[r2SCAN+rVV10] Y3CdO(111) surface (space group #221): work function = 3.88 eV
[r2SCAN+rVV10] CuPtSbS2 (space group Pnma), (013) surface: work function = 5.07 eV
[DFT-LDA] trinickel boride(021) surface (space group #62), nonmagnetic calculation: work function = 5.33 eV
[r2SCAN meta-GGA] Sr5Al9(0001) surface (space group #166): work function = 2.47 eV
[r2SCAN+rVV10] Hf4RhCu (space group P4/mmm), (102) surface: work function = 4.09 eV
[r2SCAN meta-GGA] Ta6CN2(10-10) surface (space group #162): work function = 3.91 eV
[r2SCAN meta-GGA] ZrNiIr(11-20) surface (space group #194), nonmagnetic calculation: work function = 4.26 eV
[r2SCAN meta-GGA] Ta5Ga3(102) surface (space group #140): work function = 4.41 eV